DFT-r2SCAN predicts that the LaAuSn (112̄0) surface in P6₃mc (4.8 Å thick) (remark: doubtful: it includes the strain energy of another functional's geometry) has a surface energy of 1.1 J/m2.
DFT-HSE06 predicts that Ca3Al2Ge4 in C2/m has a theoretical band gap of 0.0 eV.
DFT-PBEsol gives the point defect C(O) in dinickel orthosilicate spinel (3.12% C doping) (remark: doubtful: the moment doesn't fit the electron count, so bands are partly filled on this k-mesh) a net spin moment of the cell of 29.77 μB and a largest spin moment on one atom of 1.582 μB.
optB88-vdW predicts that Sr₃Ir₄Ga₄ in I4̄2m has a density of states within about 0.4 eV of the Fermi level of 0.559 states/eV per atom.
vdW-DF gives Pb₂SnSSe₂ in Imm2 a theoretical band gap of 0.2 eV.
HSE03 gives the Mg₂ZnN₂ (110) surface in I4/mmm (13.3 Å thick) an electron affinity of 3.1 eV.
HISS gives a (110) film of Ca3SnSe4 (about 12 Å thick ({100} on the underlying cubic axes), with Mg for the outermost Ca) a theoretical band gap of 1.7 eV.
HSEsol+SOC predicts that Au₂Sn₃ in R3̄c has a density of states within about 0.2 eV of the Fermi level of 0.354 states/eV per atom.
DFT-HSE06 predicts that the Co₃PtPd₂ (100) surface in C2/m (21.9 Å thick) has a density of states within about 0.2 eV of the Fermi level of 0.314 states/eV per atom, a spin polarisation near the Fermi level of -23.06 % and a largest spin moment on one atom of 2.396 μB.
PBEsol+U gives Pb substituting for La in hexagonal La2O3 in P-3m1 (1 in 18) a net spin moment of the cell of 1 μB and a largest spin moment on one atom of 0.232 μB.
DFT-r2SCAN predicts that a neutral As vacancy in Ga4AsBi3 in P-43m (32-atom cell) has a density of states within about 0.4 eV of the Fermi level of 0.373 states/eV per atom.
DFT-r2SCAN predicts that Ca₂Ag₃Au₅P₄ in Pm has a mean distance from Ag to its 9 nearest neighbours of 2.871 Å and a mean distance from Au to its 9 nearest neighbours of 2.890 Å.